## cubic potassium chromium chloride (K2CrCl6) (space group No. 225)
r²SCAN+U results
volume per atom: 25.5 Å3/atom